Relaxed structures from a DFT study of an O vacancy near the interface of Al2O3 on In-terminated InP(001)

They can include metastable forms and reference structures, such as a clean host or a free molecule. Learned potentials proposed many of the starting structures, and made any amorphous part.

A periodic cell (Al58H2In56O97P48), relaxed in HSE06:
261
Lattice="11.8136 0 0 0 11.8136 0 0.3338 0.4991 31.6408" pbc="T T T"
In 6.431 5.719 0.005
In 0.511 0.136 0.068
In 8.977 3.072 0.149
O 7.873 10.825 0.1
In 2.741 3.331 0.236
In 11.489 6.317 0.165
In 6.074 0.03 0.434
In 8.92 9.228 0.901
In 2.931 9.094 0.977
P 4.518 4.753 1.561
P 7.416 1.777 1.699
P 10.287 4.657 1.694
P 1.538 1.717 1.817
P 1.357 7.422 1.84
P 7.315 7.485 1.767
P 10.638 10.779 1.856
P 4.545 10.636 2.034
In 5.901 3.274 3.143
In 8.968 0.311 3.202
In 11.819 3.203 3.182
In 3.061 6.083 3.215
In 8.846 6.097 3.252
In 0.044 9.118 3.312
In 2.974 0.334 3.379
In 5.974 8.991 3.362
P 4.537 1.783 4.735
P 10.369 1.78 4.744
P 1.543 4.629 4.677
P 7.381 4.645 4.735
P 10.359 7.59 4.707
P 7.499 10.576 4.675
P 4.421 7.588 4.779
P 1.549 10.568 4.787
In 5.999 0.233 6.161
In 11.842 0.258 6.19
In 3.004 3.196 6.206
In 8.883 3.211 6.222
In 0.073 6.133 6.153
In 5.945 6.131 6.225
In 8.925 9.097 6.193
In 3 9.104 6.264
P 1.528 1.715 7.671
P 7.435 1.704 7.687
P 4.469 4.661 7.695
P 10.4 4.685 7.657
P 1.506 7.608 7.684
P 7.433 7.633 7.668
P 4.511 10.595 7.67
P 10.385 10.577 7.673
In 3.009 0.239 9.142
In 11.862 3.198 9.139
In 8.934 6.167 9.132
In 8.917 0.234 9.159
In 5.956 3.187 9.156
In 2.993 6.138 9.151
In 5.961 9.106 9.152
In 11.844 9.093 9.152
P 4.472 1.718 10.628
P 10.402 1.717 10.622
P 1.506 4.683 10.63
P 7.462 4.679 10.594
P 4.487 7.602 10.608
P 1.511 10.58 10.608
P 7.437 10.573 10.63
P 10.389 7.618 10.652
In 2.961 9.054 12.041
In 11.862 0.237 12.116
In 5.977 0.263 12.094
In 2.982 3.2 12.081
In 8.938 3.219 12.081
In 11.865 6.143 12.146
In 6.001 6.152 12.08
In 8.893 9.089 12.114
P 7.463 1.765 13.548
P 4.526 4.642 13.52
P 4.452 10.536 13.454
P 1.502 1.762 13.585
P 10.384 4.665 13.627
P 7.447 7.6 13.611
P 1.51 7.651 13.617
P 10.351 10.583 13.574
In 3.082 6.143 14.949
In 3.014 12.016 14.91
In 8.894 0.275 15.047
In 5.957 9.172 14.973
In 11.779 3.149 15.137
In 5.958 3.181 15.056
In 8.966 6.167 15.148
In 11.706 9.041 15.1
P 4.721 1.374 16.404
P 1.773 4.513 16.419
P 1.391 10.731 16.402
P 4.549 7.607 16.468
P 7.283 10.739 16.465
P 7.44 4.595 16.6
P 10.368 1.64 16.653
P 10.517 7.463 16.695
In 2.861 9.084 17.543
In 8.825 9.072 17.504
In 3.108 2.721 17.646
In 6.304 6.419 17.927
In 0.281 0.432 18.183
In 8.79 2.978 18.155
O 1.42 7.817 18.406
In 1.415 5.804 18.478
In 6.05 12.089 18.465
O 7.279 8.082 18.574
O 1.47 2.039 18.789
O 7.73 1.385 19.15
O 4.33 3.333 19.191
H 9.527 3.998 19.328
O 8.607 10.191 19.346
O 2.651 9.882 19.467
O 4.248 0.634 19.737
O 3.194 5.994 19.752
O 5.621 10.24 19.788
O 5.914 5.864 19.933
Al 1.185 8.651 19.945
Al 7.12 9.265 19.887
O 0.681 4.593 19.993
O 11.343 9.303 20.036
Al 4.479 4.829 20.054
O 11.482 11.772 20.087
Al 1.088 2.89 20.28
Al 10.059 10.636 20.319
Al 3.937 10.781 20.321
Al 4.321 2.189 20.761
O 12.002 7.122 20.852
Al 7.912 1.409 20.962
O 11.365 2.453 21.011
O 6.187 2.164 21.123
Al 2.948 6.971 21.248
O 9.48 0.451 21.333
O 2.557 2.909 21.262
O 7.113 8.219 21.368
Al 0.436 5.534 21.459
Al 6.134 6.71 21.518
O 4.696 4.003 21.608
Al 10.915 8.392 21.583
O 8.475 3.053 21.701
O 9.506 9.597 21.663
Al 11.321 0.78 21.789
O 3.174 10.594 21.99
Al 10.208 3.258 22.128
Al 6.638 3.654 22.127
O 4.483 6.894 22.127
O 7.254 11.947 22.139
O 2.098 5.649 22.209
O 4.221 1.112 22.346
O 10.856 4.912 22.368
O 6.858 5.432 22.527
O 1.196 0.876 22.55
Al 3.025 4.062 22.62
O 9.804 7.397 22.62
Al 2.154 9.204 22.564
Al 8.396 8.579 22.686
O 0.34 9.106 22.691
Al 5.896 1.042 22.819
Al 8.911 11.495 22.997
Al 2.797 12.067 23.032
O 10.806 11.472 23.214
O 10.924 2.32 23.453
O 6.435 2.653 23.57
Al 10.177 6.029 23.645
O 1.556 3.711 23.771
O 2.84 8.081 23.779
Al 0.98 2.025 23.948
O 4.109 4.721 23.897
O 8.472 9.982 23.874
Al 3.761 6.528 23.989
O 7.554 7.701 24.024
Al 11.781 10.275 23.995
O 8.772 1.1 24.145
Al 7.148 6.013 24.235
O 1.804 10.367 24.224
O 8.863 5.197 24.434
O 2.739 1.223 24.548
O 6.095 0.42 24.591
O 11.661 6.355 24.579
Al 7.274 1.722 24.789
Al 1.123 5.096 24.866
O 5.267 6.844 24.851
Al 10.224 1.646 25.097
Al 2.375 8.984 25.231
Al 8.125 8.957 25.296
O 12.009 1.413 25.405
Al 4.992 4.523 25.402
O 6.723 4.755 25.409
O 2.558 5.942 25.384
O 10.977 9.584 25.401
O 6.32 9.57 25.599
O 9.414 7.6 25.74
Al 8.454 4.135 25.896
Al 11.328 7.779 25.861
O 10.153 3.33 25.978
Al 5.373 8.161 26.049
Al 3.643 1.388 26.067
O 4.567 2.948 26.147
Al 6.04 11.246 26.07
O 7.774 2.498 26.227
O 3.697 8.753 26.347
O 1.215 8.324 26.355
O 9.684 0.475 26.494
O 0.987 4.287 26.451
O 4.53 11.819 26.753
O 8.561 9.728 26.891
Al 10.234 10.53 26.878
Al 0.707 0.987 26.995
O 4.459 5.317 27.005
Al 2.576 5.087 27.138
Al 11.362 3.601 27.244
O 11.065 6.554 27.191
Al 9.3 6.657 27.226
O 6.534 7.453 27.239
O 12.026 11.186 27.238
O 2.347 1.438 27.311
O 8.61 5.064 27.431
O 6.896 12.097 27.416
Al 8.385 1.302 27.59
Al 2.567 8.092 27.728
Al 4.769 3.645 27.902
O 11.501 2.006 28.044
O 1.896 6.435 28.097
Al 7.641 8.868 28.25
Al 5.524 6.327 28.256
O 3.029 3.796 28.363
O 10.791 9.437 28.412
O 4.129 7.551 28.516
Al 5.353 12.183 28.541
O 4.846 2.083 28.644
O 6.125 4.631 28.634
Al 12.058 6.145 28.553
O 6.078 9.681 28.632
O 8.529 2.697 28.741
O 8.823 7.484 28.651
O 11.645 4.443 28.819
O 1.975 9.534 28.835
Al 0.384 10.379 28.768
Al 3.027 1.926 28.941
Al 7.853 4.271 28.904
O 9.183 12.15 29.046
O 3.659 11.95 29.334
Al 10.639 1.235 29.42
Al 5.148 8.552 29.556
Al 9.995 8.412 29.668
O 8.466 9.556 29.747
O 11.459 7.12 29.809
O 6.076 7.083 29.931
O 11.771 11.722 29.898
Al 3 10.503 29.954
Al 8.016 11.215 29.984
O 6.419 12.037 30.025
O 1.704 2.154 30.141
Al 0.545 3.503 30.175
O 8.09 4.837 30.619
O 10.878 2.506 30.719
O 4.141 9.367 30.696
H 4.244 3.059 30.844
O 1.262 4.741 31.2
O 10.356 8.451 31.421
O 2.098 10.837 31.417

A periodic cell (Al58H2In56O97P48), relaxed in HSE06:
261
Lattice="11.8136 0 0 0 11.8136 0 0.3338 0.4991 31.6408" pbc="T T T"
In 6.466 5.679 0.033
In 0.514 0.115 0.088
O 7.869 10.798 0.102
In 9.006 3.05 0.177
In 2.754 3.309 0.246
In 11.512 6.298 0.194
In 6.084 0.026 0.421
In 8.931 9.21 0.898
In 2.944 9.098 1.013
P 4.516 4.751 1.563
P 7.411 1.775 1.701
P 10.292 4.656 1.713
P 1.53 1.719 1.829
P 7.316 7.483 1.775
P 1.36 7.429 1.858
P 10.628 10.78 1.86
P 4.553 10.66 2.041
In 5.898 3.278 3.146
In 8.962 0.32 3.206
In 11.824 3.214 3.197
In 3.064 6.091 3.223
In 8.849 6.109 3.262
In 0.041 9.131 3.318
In 2.976 0.352 3.384
In 5.979 9.01 3.361
P 4.523 1.813 4.744
P 10.348 1.809 4.741
P 1.529 4.661 4.687
P 7.365 4.67 4.731
P 10.345 7.62 4.713
P 7.483 10.606 4.681
P 4.408 7.623 4.772
P 1.536 10.598 4.782
In 5.985 0.269 6.168
In 11.831 0.297 6.176
In 2.99 3.233 6.21
In 8.868 3.247 6.22
In 5.931 6.168 6.211
In 11.871 6.174 6.161
In 8.911 9.134 6.194
In 2.987 9.143 6.259
P 1.495 1.765 7.662
P 7.408 1.76 7.687
P 4.443 4.72 7.683
P 10.364 4.738 7.657
P 1.478 7.673 7.682
P 7.4 7.683 7.655
P 4.477 10.649 7.67
P 10.364 10.637 7.655
In 2.973 0.302 9.14
In 8.906 0.298 9.143
In 5.929 3.256 9.146
In 11.834 3.256 9.128
In 2.97 6.205 9.135
In 8.892 6.226 9.127
In 5.931 9.159 9.14
In 11.819 9.175 9.146
P 4.424 1.807 10.607
P 10.363 1.797 10.617
P 1.47 4.762 10.598
P 7.401 4.766 10.6
P 4.444 7.677 10.601
P 10.338 7.71 10.619
P 7.415 10.639 10.592
P 1.463 10.672 10.62
In 5.958 0.345 12.023
In 2.917 9.135 12.032
In 11.824 0.348 12.137
In 2.949 3.308 12.066
In 8.895 3.308 12.063
In 5.931 6.233 12.102
In 11.827 6.246 12.084
In 8.844 9.164 12.101
P 4.452 10.627 13.384
P 7.379 1.87 13.501
P 1.462 1.913 13.587
P 4.433 4.757 13.564
P 10.323 4.815 13.561
P 1.461 7.718 13.583
P 7.385 7.694 13.614
P 10.294 10.669 13.555
In 3.07 0.354 14.805
In 8.806 0.373 14.972
In 5.889 3.271 15.047
In 2.953 6.225 15.024
In 5.875 9.259 14.966
In 11.788 3.432 15.095
In 8.906 6.257 15.138
In 11.672 9.116 15.052
P 1.469 10.796 16.173
P 4.62 1.543 16.429
P 10.251 1.897 16.437
P 7.203 10.851 16.434
P 4.48 7.697 16.49
P 7.388 4.673 16.589
P 1.561 4.822 16.643
P 10.444 7.577 16.677
In 8.7 9.146 17.466
In 2.966 2.932 17.62
In 2.833 9.209 17.556
In 0.199 0.627 17.657
In 6.217 6.455 17.933
In 8.746 3.063 18.136
O 1.135 8.281 18.411
In 6.024 0.34 18.454
O 7.198 8.107 18.568
O 1.417 1.967 18.726
In 1.085 6.224 18.784
O 11.36 11.076 19.02
O 7.771 1.402 19.115
O 4.231 3.376 19.189
H 9.544 4.021 19.325
O 8.508 10.164 19.316
Al 0.717 9.732 19.373
O 2.475 10.274 19.398
O 4.293 0.672 19.728
O 3.102 6.082 19.742
O 5.537 10.205 19.828
O 5.837 5.849 19.922
Al 7.057 9.243 19.941
O 0.717 4.481 20.007
Al 4.368 4.865 20.061
Al 1.109 2.785 20.253
Al 9.929 10.594 20.307
Al 3.901 10.85 20.342
O 11.268 9.356 20.529
Al 4.32 2.193 20.756
O 12.003 6.865 20.809
Al 7.998 1.391 20.915
O 6.204 2.136 21.092
O 11.428 2.335 21.06
O 9.737 0.417 21.197
O 2.556 2.812 21.29
Al 2.931 6.987 21.276
O 7.077 8.132 21.382
Al 0.501 5.331 21.521
Al 6.117 6.634 21.524
O 4.674 3.963 21.589
O 8.523 3.002 21.661
Al 11.242 8.141 21.745
O 9.097 9.845 21.721
O 3.153 10.552 21.998
Al 10.227 3.231 22.108
Al 6.64 3.596 22.111
O 7.367 11.96 22.078
Al 11.269 0.88 22.21
O 2.136 5.571 22.247
O 4.483 6.76 22.167
O 4.25 1.012 22.352
O 10.865 4.853 22.428
O 6.88 5.353 22.511
Al 2.295 9.037 22.511
Al 3.059 3.999 22.64
O 9.873 7.446 22.645
O 1.215 0.812 22.675
Al 8.367 8.561 22.707
Al 5.946 0.983 22.764
O 0.503 8.915 22.92
Al 8.923 11.265 22.955
Al 2.828 11.959 23.118
O 10.838 11.315 23.283
O 10.886 2.215 23.439
O 6.501 2.571 23.54
Al 10.181 6.024 23.686
O 1.561 3.667 23.794
O 4.138 4.643 23.92
O 2.997 8.101 23.882
Al 3.793 6.472 23.986
O 7.574 7.601 24.028
O 8.475 9.887 24.004
O 8.831 0.942 24.116
Al 1.162 1.969 24.078
Al 11.891 10.198 24.097
Al 7.175 5.917 24.228
O 8.884 5.123 24.421
O 1.89 10.434 24.354
O 6.143 12.135 24.544
O 2.816 1.242 24.581
O 11.687 6.311 24.598
Al 7.344 1.608 24.733
Al 1.147 5.055 24.892
O 5.289 6.721 24.908
Al 10.223 1.552 25.13
Al 2.454 8.998 25.289
O 12.03 1.368 25.427
Al 5.012 4.545 25.443
O 6.758 4.679 25.425
O 2.592 5.878 25.404
Al 8.136 8.842 25.356
O 11.017 9.512 25.467
O 6.329 9.481 25.63
O 9.443 7.504 25.744
Al 8.479 4.059 25.895
Al 11.386 7.728 25.892
O 10.186 3.265 25.971
Al 6.068 11.177 26.047
Al 3.699 1.383 26.116
Al 5.387 8.077 26.084
O 7.836 2.395 26.173
O 4.594 2.948 26.182
O 1.274 8.281 26.375
O 3.745 8.71 26.437
O 1.01 4.232 26.47
O 9.71 12.211 26.518
O 4.564 11.78 26.738
O 8.582 9.627 26.941
Al 10.248 10.451 26.912
Al 0.726 0.933 27.027
O 4.477 5.296 27.065
Al 2.598 5.041 27.166
O 11.105 6.512 27.218
O 2.368 1.402 27.324
Al 11.378 3.548 27.254
Al 9.338 6.592 27.251
O 6.548 7.395 27.286
O 12.051 11.134 27.272
O 8.646 4.996 27.433
O 6.916 12.024 27.406
Al 8.397 1.231 27.589
Al 2.595 8.043 27.775
Al 4.792 3.612 27.933
O 11.51 1.955 28.061
O 1.916 6.384 28.125
Al 5.536 6.288 28.319
Al 7.654 8.789 28.296
O 3.048 3.751 28.395
O 10.813 9.385 28.447
Al 5.375 12.128 28.533
O 4.864 2.031 28.64
Al 12.082 6.092 28.588
O 4.139 7.496 28.602
O 8.523 2.639 28.72
O 6.148 4.588 28.673
O 8.853 7.412 28.681
O 6.108 9.633 28.685
O 11.655 4.391 28.829
Al 0.401 10.334 28.805
Al 7.878 4.22 28.915
O 1.989 9.485 28.88
Al 3.047 1.882 28.96
O 9.189 12.094 29.058
O 3.677 11.902 29.329
Al 10.64 1.185 29.437
Al 5.167 8.516 29.61
Al 10.018 8.357 29.696
O 11.471 7.067 29.837
O 8.488 9.492 29.787
O 11.775 11.68 29.925
O 6.117 7.055 29.969
Al 3.018 10.468 29.98
Al 8.016 11.155 29.987
O 6.432 12.003 30.02
O 1.717 2.108 30.154
Al 0.557 3.457 30.187
O 8.121 4.795 30.627
O 10.885 2.466 30.731
O 4.162 9.346 30.741
H 4.259 3.004 30.874
O 1.274 4.705 31.202
O 10.39 8.425 31.447
O 2.117 10.831 31.437

A periodic cell (Al58H2In56O98P48), relaxed in r2SCAN:
262
Lattice="11.8136 0 0 0 11.8136 0 0.3338 0.4991 31.6408" pbc="T T T"
In 6.454 5.734 0.013
In 0.506 0.088 0.123
In 8.993 3.053 0.112
O 7.918 10.876 0.139
In 2.812 3.218 0.249
In 11.419 6.438 0.24
In 6.06 0.077 0.403
In 8.924 9.276 0.997
In 2.969 9.098 1.075
P 4.519 4.754 1.52
P 7.42 1.803 1.683
P 10.286 4.663 1.67
P 7.316 7.503 1.772
P 1.531 1.702 1.858
P 1.351 7.436 1.873
P 10.654 10.811 1.915
P 4.577 10.684 2.051
In 5.906 3.301 3.13
In 8.959 0.362 3.217
In 11.83 3.234 3.179
In 3.066 6.066 3.207
In 8.853 6.104 3.256
In 2.987 0.355 3.411
In 5.99 9.025 3.379
In 0.063 9.138 3.359
P 4.553 1.821 4.741
P 10.367 1.833 4.743
P 1.543 4.651 4.686
P 7.377 4.669 4.729
P 10.355 7.608 4.714
P 7.51 10.613 4.684
P 4.414 7.61 4.754
P 1.566 10.594 4.81
In 6.009 0.272 6.175
In 11.847 0.305 6.18
In 3.013 3.227 6.217
In 8.885 3.255 6.232
In 0.081 6.167 6.167
In 5.947 6.171 6.212
In 8.935 9.134 6.203
In 3.019 9.128 6.274
P 1.524 1.754 7.667
P 7.441 1.751 7.691
P 4.474 4.711 7.682
P 10.396 4.729 7.664
P 1.512 7.654 7.686
P 7.426 7.676 7.654
P 4.515 10.635 7.673
P 10.396 10.632 7.659
In 3.005 0.284 9.144
In 11.862 3.238 9.143
In 3.012 6.194 9.148
In 8.929 6.225 9.131
In 11.86 9.163 9.146
In 8.938 0.289 9.157
In 5.964 3.247 9.15
In 5.967 9.147 9.157
P 4.469 1.783 10.6
P 10.399 1.774 10.637
P 1.509 4.745 10.595
P 7.446 4.753 10.593
P 4.498 7.648 10.618
P 10.386 7.699 10.618
P 1.513 10.638 10.624
P 7.458 10.62 10.602
In 5.994 0.322 12.035
In 11.859 0.293 12.144
In 2.997 3.288 12.053
In 8.931 3.304 12.079
In 6.005 6.213 12.127
In 11.872 6.227 12.089
In 2.972 9.106 12.052
In 8.903 9.152 12.114
P 4.516 10.584 13.405
P 1.513 1.871 13.543
P 7.414 1.852 13.5
P 4.497 4.716 13.553
P 10.369 4.809 13.568
P 1.516 7.678 13.597
P 7.486 7.661 13.634
P 10.345 10.628 13.595
In 3.098 0.32 14.789
In 8.87 0.397 14.985
In 11.838 3.369 15.044
In 3.042 6.191 15.02
In 5.99 9.232 14.98
In 5.909 3.216 15.073
In 11.724 9.041 15.096
In 9 6.247 15.21
P 1.469 10.78 16.158
P 4.665 1.439 16.438
P 10.334 1.888 16.438
P 7.32 10.825 16.443
P 4.574 7.679 16.462
P 7.442 4.636 16.57
P 1.654 4.683 16.552
P 10.511 7.568 16.8
In 2.933 9.253 17.449
In 2.942 2.741 17.625
In 11.894 0.388 17.744
In 8.99 9.437 17.68
In 6.373 6.495 17.875
In 8.823 3.063 18.113
O 1.421 8.129 18.411
In 0.941 6.133 18.519
O 7.362 8.127 18.544
O 10.439 10.981 18.531
In 6.156 12.05 18.474
O 1.329 1.861 18.742
O 7.839 1.424 19.122
O 4.278 3.301 19.121
H 9.566 4.026 19.342
O 2.606 10.324 19.279
O 3.124 5.996 19.602
O 8.222 10.347 19.57
O 4.443 0.675 19.79
O 5.905 5.806 19.842
Al 1.335 9.17 19.824
O 5.435 10.064 19.809
O 0.588 4.515 19.931
Al 4.415 4.83 19.919
Al 6.96 9.177 19.912
Al 1.038 2.807 20.206
Al 9.931 10.598 20.218
Al 3.93 10.866 20.319
O 11.667 9.789 20.479
O 11.773 7.047 20.636
Al 4.375 2.264 20.727
Al 8.026 1.375 20.895
O 11.398 2.253 21.04
O 6.285 2.222 21.112
Al 2.968 6.838 21.121
O 2.316 8.43 21.111
O 2.48 2.814 21.237
O 9.735 12.108 21.325
Al 0.353 5.522 21.356
Al 6.147 6.579 21.439
O 7.076 8.094 21.36
O 4.565 4.022 21.513
O 9.513 9.387 21.5
Al 11.029 8.387 21.621
O 8.606 2.971 21.69
O 4.487 6.742 22.014
O 3.133 10.74 21.997
Al 10.307 3.213 22.11
Al 6.869 3.594 22.134
O 2.022 5.635 22.083
O 7.391 11.977 22.101
Al 11.307 0.822 22.247
O 4.311 1.234 22.357
O 10.887 4.847 22.389
Al 2.979 4.054 22.538
O 6.889 5.348 22.497
Al 8.425 8.441 22.613
O 1.221 0.849 22.712
O 9.87 7.331 22.675
Al 2.209 9.312 22.703
Al 5.995 1.066 22.768
O 0.384 8.861 22.895
Al 2.907 0.389 22.997
Al 8.951 11.4 23.041
O 10.835 11.329 23.418
O 10.929 2.209 23.464
O 6.569 2.627 23.573
O 3.259 8.258 23.631
Al 10.173 5.948 23.68
O 1.556 3.736 23.795
Al 3.865 6.559 23.794
O 8.485 9.867 23.802
O 4.013 4.694 23.909
O 7.578 7.601 23.992
Al 1.14 2.036 24.096
O 8.822 1.009 24.177
Al 7.128 5.933 24.24
Al 11.818 10.07 24.156
O 8.837 5.079 24.416
O 1.786 10.103 24.407
O 6.134 12.176 24.536
O 2.808 1.237 24.586
O 11.591 6.253 24.693
Al 7.319 1.647 24.808
O 5.317 6.704 24.811
Al 1.224 5.191 24.854
O 2.444 6.426 24.965
Al 10.248 1.585 25.177
Al 2.36 8.423 25.185
Al 8.129 8.856 25.259
Al 4.93 4.539 25.411
O 6.69 4.688 25.448
O 12.06 1.466 25.494
O 10.891 9.447 25.509
O 6.303 9.469 25.537
O 9.339 7.48 25.799
Al 8.45 4.081 25.913
O 10.206 3.307 26.006
Al 11.264 7.662 25.954
Al 5.34 8.068 25.992
Al 6.053 11.153 26.003
Al 3.702 1.324 26.123
O 7.826 2.428 26.239
O 4.585 2.912 26.173
O 3.661 8.502 26.394
O 9.704 0.419 26.534
O 1.186 4.313 26.458
O 1.143 8.176 26.474
O 4.55 11.704 26.718
O 8.5 9.667 26.877
Al 10.191 10.45 26.916
Al 0.755 0.89 27.049
O 4.269 5.269 27.011
Al 11.49 3.543 27.208
O 10.989 6.431 27.279
Al 9.226 6.578 27.298
O 6.433 7.403 27.258
O 12.021 11.104 27.26
O 2.393 1.376 27.359
O 6.923 11.991 27.364
Al 2.546 4.91 27.532
O 8.549 4.985 27.465
Al 8.367 1.237 27.625
Al 2.529 8.015 27.798
Al 4.807 3.498 27.924
O 11.551 1.949 28.062
O 1.844 6.354 28.238
Al 7.547 8.849 28.238
Al 5.441 6.301 28.301
O 10.732 9.38 28.446
Al 5.39 11.953 28.519
O 4.895 1.902 28.6
O 3.119 3.649 28.602
O 6.05 4.598 28.629
Al 11.984 6.088 28.649
O 5.946 9.69 28.589
O 4.052 7.462 28.667
O 8.729 7.458 28.679
O 8.386 2.618 28.797
O 11.767 4.342 28.808
Al 0.358 10.286 28.791
Al 7.783 4.218 28.925
O 1.935 9.433 28.917
Al 3.1 1.74 29.027
O 9.22 12.109 29.059
O 3.679 11.8 29.349
Al 10.698 1.157 29.435
Al 5.111 8.525 29.598
Al 9.892 8.394 29.698
O 8.366 9.534 29.746
O 11.29 7.02 29.882
O 6.114 7.093 29.922
O 11.79 11.633 29.923
Al 2.964 10.405 30.029
Al 8.064 11.21 30.04
O 6.448 11.956 30.016
O 1.736 2.003 30.184
Al 0.614 3.398 30.202
O 8.074 4.827 30.605
O 10.91 2.446 30.718
O 4.144 9.317 30.78
H 4.343 2.72 31.043
O 1.361 4.624 31.194
O 10.355 8.564 31.422
O 2.095 10.791 31.492
